Substitutional tungsten on the hafnium site in ferroelectric orthorhombic hafnium(IV) oxide was studied in hybrid DFT (HSE06), where its total magnetisation (charge state +2) equals 0 μB, its total magnetisation (charge state +1) equals 1 μB, its total magnetisation (charge state 0) equals 2 μB, its total magnetisation (charge state -1) equals 3 μB and its total magnetisation (charge state -3) equals 1 μB.